formula & space group & case & functional & Al off-site displacement Δr [angstrom] \\
\hline
diamond cubic Si & Fd-3m & Al on Si's site, charge -1 & DFT (r2SCAN) & 0.00 \\
zinc-blende Ge0.5Si0.5 & - & aluminum on the silicon site (Al_Si), ordered model, q = -1 & DFT (r2SCAN) & 0.00 \\